DFT results

| crystal | symmetry | system | theory | remark | result |
|---|---|---|---|---|---|
| wurtzite aluminium nitride | P63mc | (11-20) slab, t_film = 4.7 Å | PBEsol | doubtful: it includes the strain energy of another functional's geometry | surface energy σ 2.5 J/m² |
| trigonal YLu2F9 (yttrium lutetium fluoride) | P-3m1 | H_{i}^× defect, 36-atom simulation cell, with respect to the elemental phases | PBEsol | - | formation enthalpy 3.8 eV |
| antifluorite Li2Se | Fm-3m | (111) surface, 13.7 Å film | r²SCAN | - | electron affinity (EA) 1.0 eV |
| rhombohedral PtBiSb (platinum bismuth antimonide) | R3 | Pb_{Sb} defect (site 2 of 2), substituted fraction x = 1/8 | PBEsol | - | substitutional energy 0.7 eV |